Simulation summary

At the DFT-HSE06 level, orthorhombic Al2Ga3P4Sb [Imm2, no. 44] shows a cell length a of 3.960 angstrom, a length of lattice vector b of 3.963 angstrom, a unit-cell edge length c of 28.01 angstrom, a mass density of 3.843 g/cm^3, an average nearest-neighbor distance of 2.407 angstrom and a shortest Ga–neighbor distance in the first coordination shell of 2.389 angstrom.
At the DFT-r2SCAN level, orthorhombic Ag2GeMgSe4 [Fmm2, no. 42] shows a cell length a of 8.230 angstrom, a length of lattice vector b of 8.230 angstrom, a unit-cell edge length c of 12.21 angstrom, a mass density of 5.049 g/cm^3 and an average nearest-neighbor distance of 2.475 angstrom.
According to DFT-r2SCAN, orthorhombic Pt4RhV3 [Amm2, no. 38] (P = 16 GPa) has a cell length a of 4.311 angstrom, a length of lattice vector b of 5.317 angstrom, a unit-cell edge length c of 9.366 angstrom, a mass density of 16.03 g/cm^3, an average nearest-neighbor distance of 2.628 angstrom and a shortest Pt–neighbor distance in the first coordination shell of 2.619 angstrom.
At the HSE06+D3 level, C2H3As [Cmc21] shows a cell length a of 6.651 angstrom, a length of lattice vector b of 5.899 angstrom, a unit-cell edge length c of 9.304 angstrom, a mass density of 1.855 g/cm^3 and an average nearest-neighbor distance of 1.247 angstrom.